First-principles data

anti-CdI2-type Ti$_2$O [#164], under uniaxial strain of +1% in the [1-100] direction by DFT-r2SCAN → density of states N(E) averaged over approximately E$_F$ ± 0.2 eV 0.323 states/eV per atom, mean magnitude of the group velocity on the Fermi surface 4.224 10⁵ m/s, E$_{strain}$ 1.068 meV atom⁻¹, uniaxial stress (tension positive) 2.906 GPa
HfCrPt$_4$ [#47] by DFT-HSE06 (remark: not the ground state) → density of states N(E) averaged over approximately E$_F$ ± 0.2 eV 0.449 states/eV per atom, DOS spin polarization near E$_F$ 18.85 %, largest local spin magnetic moment μ$_{spin}$ 3.421 μ_B
ZrWSe$_4$ [#10] by DFT-HSE06 → density of states N(E) averaged over approximately E$_F$ ± 0.2 eV 0.470 states/eV per atom
HfMoSi [#189], cell parameters taken from TaMoSi by DFT-PBEsol → density of states N(E) averaged over approximately E$_F$ ± 0.2 eV 0.897 states/eV per atom
HfTaAl$_4$ [#216] by DFT (LDA) → density of states N(E) averaged over approximately E$_F$ ± 0.2 eV 0.430 states/eV per atom
FeRhAl$_2$ [#123] by mBEEF → density of states N(E) averaged over approximately E$_F$ ± 0.2 eV 0.442 states/eV per atom, mean magnitude of the group velocity on the Fermi surface 4.367 10⁵ m/s, DOS spin polarization near E$_F$ -37.39 %, largest local spin magnetic moment μ$_{spin}$ 0.304 μ_B
La2Ni2GeP [P-6m2] by DFT-PBEsol → density of states N(E) averaged over approximately E$_F$ ± 0.2 eV 0.625 states/eV per atom, Hill shear modulus 40.34 GPa, VRH Young's modulus 107.5 GPa, C11 166.6 GPa, C12 101.2 GPa, C13 71.85 GPa
Zr$_3$TaSi$_4$ [#6] by r²SCAN-L → density of states N(E) averaged over approximately E$_F$ ± 0.2 eV 0.408 states/eV per atom
Zr$_2$B [#160] by DFT-PBEsol → density of states N(E) averaged over approximately E$_F$ ± 0.2 eV 0.805 states/eV per atom
Au$_4$Zn$_2$Al [#139] by HISS+SOC → density of states N(E) averaged over approximately E$_F$ ± 0.2 eV 0.241 states/eV per atom
Au$_4$PdIn [#12] by DFT (LDA) → density of states N(E) averaged over approximately E$_F$ ± 0.2 eV 0.314 states/eV per atom
Ag$_4$Pt$_2$InAl [#187] by SG4 (remark: doubtful) → density of states N(E) averaged over approximately E$_F$ ± 0.2 eV 0.447 states/eV per atom
ZnRh$_2$In [#225], cell parameters taken from FeRh$_2$In by MS-PBEl → density of states N(E) averaged over approximately E$_F$ ± 0.2 eV 0.308 states/eV per atom, mean magnitude of the group velocity on the Fermi surface 7.201 10⁵ m/s
HfZr$_4$Zn [#123] by WC → density of states N(E) averaged over approximately E$_F$ ± 0.2 eV 1.321 states/eV per atom
Y$_2$Co$_4$AlGa$_3$ [#38] by HSEsol → density of states N(E) averaged over approximately E$_F$ ± 0.2 eV 0.368 states/eV per atom
HfAg$_5$ [#189] by DFT (LDA) → density of states N(E) averaged over approximately E$_F$ ± 0.2 eV 0.579 states/eV per atom
ScTiO [#129] by DFT-PBEsol → density of states N(E) averaged over approximately E$_F$ ± 0.2 eV 0.717 states/eV per atom, Hill shear modulus 84.90 GPa, VRH Young's modulus 216.0 GPa, C11 248.2 GPa, C12 108.8 GPa, C13 119.3 GPa
Ta3In [P4/mmm], -2.4% biaxial strain in the (100) plane by rev-vdW-DF2 → density of states N(E) averaged over approximately E$_F$ ± 0.2 eV 0.603 states/eV per atom, mean magnitude of the group velocity on the Fermi surface 3.503 10⁵ m/s, E$_{strain}$ 14.57 meV atom⁻¹, average in-plane normal stress (+ tensile, − compressive) -4.927 GPa
Co$_6$SiGe$_2$ [#189] by optB88-vdW → density of states N(E) averaged over approximately E$_F$ ± 0.2 eV 1.421 states/eV per atom, DOS spin polarization near E$_F$ -61.24 %, largest local spin magnetic moment μ$_{spin}$ 0.953 μ_B
HfZr$_3$Hg$_2$ [#99] by MS-B86bl → density of states N(E) averaged over approximately E$_F$ ± 0.2 eV 0.852 states/eV per atom
HfRhNiCu [#47], biaxial ε$_∥$ = +0.8%, (001) plane by DFT-HSE06 → density of states N(E) averaged over approximately E$_F$ ± 0.2 eV 0.228 states/eV per atom, mean magnitude of the group velocity on the Fermi surface 3.516 10⁵ m/s, E$_{strain}$ 1.537 meV atom⁻¹, average in-plane normal stress (+ tensile, − compressive) 2.299 GPa
ScZrCoZn [#99], applied [001]–[100] shear of +3% by DFT-r2SCAN → density of states N(E) averaged over approximately E$_F$ ± 0.2 eV 0.620 states/eV per atom, mean magnitude of the group velocity on the Fermi surface 3.042 10⁵ m/s, DOS spin polarization near E$_F$ 1.07 %, largest local spin magnetic moment μ$_{spin}$ 1.478 μ_B, E$_{strain}$ 3.312 meV atom⁻¹, shearing stress (τ) 2.048 GPa
MgHfIrAl [F-43m] by SCAN → density of states N(E) averaged over approximately E$_F$ ± 0.2 eV 0.182 states/eV per atom, mean magnitude of the group velocity on the Fermi surface 3.182 10⁵ m/s
W$_2$Cr$_3$Fe [#38] by PBEsol+SOC → density of states N(E) averaged over approximately E$_F$ ± 0.2 eV 0.995 states/eV per atom, largest local spin magnetic moment μ$_{spin}$ 1.758 μ_B, largest single-atom μ$_{orb}$ (magnitude) 0.082 μ_B
AuPd$_2$Zn [#123] by HISS (remark: doubtful: it relaxed to a cell whose proportions differ from the given one's by over 8%) → density of states N(E) averaged over approximately E$_F$ ± 0.2 eV 0.185 states/eV per atom, mean magnitude of the group velocity on the Fermi surface 9.598 10⁵ m/s
Nb$_2$ZnC [#194], biaxial ε$_∥$ = +2%, (10-10) plane by r²SCAN+rVV10 → density of states N(E) averaged over approximately E$_F$ ± 0.2 eV 0.315 states/eV per atom, E$_{strain}$ 10.26 meV atom⁻¹, average in-plane normal stress (+ tensile, − compressive) 5.852 GPa
VRuRhPt [Pmmm] by DFT-PBEsol → density of states N(E) averaged over approximately E$_F$ ± 0.2 eV 0.579 states/eV per atom, mean magnitude of the group velocity on the Fermi surface 4.719 10⁵ m/s, Hill shear modulus 188.6 GPa, VRH Young's modulus 467.7 GPa, intraband plasma frequency ω$_p$ (isotropic average) 5.440 eV, bulk resistivity × MFP, directional mean 9.782 10⁻¹⁶ Ω m²
Mo2Ag2Cu [I4mm] by DFT-HSE06 → density of states N(E) averaged over approximately E$_F$ ± 0.2 eV 0.553 states/eV per atom
Si$_5$C [#156], cell parameters taken from Ge$_5$C by vdW-DF2 → density of states N(E) averaged over approximately E$_F$ ± 0.2 eV 0.072 states/eV per atom
Lu$_2$PdAg [#123], cell parameters taken from Sc$_2$PdAg by WC → density of states N(E) averaged over approximately E$_F$ ± 0.2 eV 0.641 states/eV per atom, mean magnitude of the group velocity on the Fermi surface 5.796 10⁵ m/s
WMo2Re [P4/mmm] by SCAN (remark: doubtful) → density of states N(E) averaged over approximately E$_F$ ± 0.2 eV 0.835 states/eV per atom, mean magnitude of the group velocity on the Fermi surface 4.623 10⁵ m/s
ZrTi3Si2Ge2 [Pm] by rMS-RPBEl → density of states N(E) averaged over approximately E$_F$ ± 0.2 eV 0.368 states/eV per atom